DFT results

tetragonal Na₂Li₃Mn₃O₈ [P4̄, No. 81] | r2SCAN+U | formation energy -1.9 eV per atom
rhombohedral Ag₂PtBr₆ [R3̄, No. 148] | r2SCAN+rVV10 | volume 26 A^3/atom
tetragonal Sr₂CoGa₂O₇ [P4̄2₁m, No. 113] | DFT (r2SCAN) | magnetic moment 0.0 μB/atom
tetragonal TlAgHg₂S₄ [I4̄, No. 82] | r2SCAN+rVV10 | magnetic moment 0.0 μB/atom
orthorhombic Na₂CaO₂ [Pbcn, No. 60] | DFT (r2SCAN) | ρ_calc 2.58 g/cm3 | energy above the lowest-energy combination of other phases 138 meV per atom | crystal binding energy relative to isolated atoms 3.95 eV per atom
monoclinic MgAlO(PO₄) [C2/c, No. 15] | DFT (r2SCAN) | magnetic moment 0.0 μB/atom
O2-type LiCoO₂ | DFT (r2SCAN) | magnetic moment 0.0 μB/atom
rhombohedral perovskite LaGaO₃, gap: HSE06, wavelength: 589, thickness: 500 | r2SCAN with independent particles and HSE06's gap, at long wavelengths | long-wavelength refractive index (IPA) 2.07 | long-wavelength birefringence in the independent-particle approximation 0.046
trigonal Cs₂NiPdF₆ [P3̄m1, No. 164] | r2SCAN+U | maximum local magnetic moment 1.75 Bohr magnetons | J_s 0.00 T | energy by which FM order is favored over the best competing order -101 meV per magnetic atom
orthorhombic SrEuNb₂O₆ [Imm2, No. 44] | DFT (r2SCAN) | magnetic moment 0.7 μB/atom
tetragonal MoMn₄B₂P [I4/mcm, No. 140] | DFT (r2SCAN) | formation energy -0.4 eV per atom
RbAgF4 [I4/mcm] | hybrid DFT (HSE06) | calculated band-gap energy 4.0 eV
KC2N3 [P-62m], no spin | DFT (r2SCAN) | ρ_calc 2.17 g/cm3 | crystal binding energy relative to isolated atoms 5.31 eV per atom
monoclinic BP₄S₃Br₃ [P2₁/m, No. 11] | r2SCAN+D4 | formation energy -0.3 eV per atom
tetragonal Ta₅W₂Re [I4/mmm, No. 139], NSP calculation | DFT (r2SCAN) | calculated band-gap energy 0.0 eV
rhombohedral Ag₃SbTe₃ [R3̄, No. 148] | hybrid DFT (HSE06) | calculated direct band gap 1.14 eV
hexagonal Li₂Sr [P6₃/mmc, No. 194] | DFT (r2SCAN) | magnetic moment 0.0 μB/atom
orthorhombic Ca₂CoTcO₅ [Pnma, No. 62] | DFT (r2SCAN) | magnetic moment 0.0 μB/atom
cubic CoNiAl₂ [Fm3̄m, No. 225] | DFT (PBE) | formation energy -0.6 eV per atom
tetragonal Ba₃TiTc₂O₉ [P4/mmm, No. 123] | DFT (r2SCAN) | calculated band-gap energy 0.8 eV
orthorhombic Mn₂NiGe₂ [Pnma, No. 62] | DFT (r2SCAN) | maximum local magnetic moment 3.56 Bohr magnetons | J_s 0.00 T | absolute DOS spin polarization at E_F 0.0 % | energy by which FM order is favored over the best competing order -4.1 meV per magnetic atom
orthorhombic Ca₃Ni₉Zn₄Al₂ [Cmmm, No. 65] | DFT (r2SCAN) | volume 15 A^3/atom
cubic TiNiCuIn [F4̄3m, No. 216] | DFT (r2SCAN) | volume 14 A^3/atom
Tl2Pt3Se4 [P2/m] | hybrid DFT (HSE06) | calculated direct band gap 0.83 eV